hydroxylated hexagonal La2O3(0001), with 10.0 OH per nm², surface O atom (bonded to 3 La, and to Al of the adsorbate; 0.7 Å below the adsorbate-free surface's top heavy atom) beside the adsorbed product of the step O-H* + AlMe2(OiPr) → O-AlMe(OiPr)* + CH4, coverage 0.83 per nm² by r²SCAN ΔSCF on r²SCAN+rVV10 geometries (remark: its lab check passed, but had no case like this; one of several forms of this termination; the surface is metastable, as it has a lower form; the substrate's O line converged slowly; the product may have lower forms; a little less sure, as it converged slowly) → O 1s binding energy shift relative to the substrate peak 0.74 eV, O 1s final-state shift vs. the substrate line 0.61 eV
amorphous SiO2 with 4.1 OH per nm², O atom (in C3H7O2V; bonded to V) of the adsorbed product of the step O-H* + O-VO(OiPr)2* → (O)2VO(OiPr)* + iPrOH (earlier: VO(OiPr)3 binds at O-H and loses OiPr as iPrOH), coverage 0.69 per nm² by r²SCAN ΔSCF on r²SCAN+rVV10 geometries (remark: not checked against measurements; one small patch, and a learned potential made the glass; the surface is metastable, as it has a lower form; the product may have lower forms) → core-level O 1s binding-energy shift (relative to O bonded to V in gaseous VO(OiPr)3) 0.81 eV, initial-state part of the O 1s shift (relative to O bonded to V in gaseous VO(OiPr)3) 1.34 eV, final-state (screening) part of the O 1s shift (relative to O bonded to V in gaseous VO(OiPr)3) -0.53 eV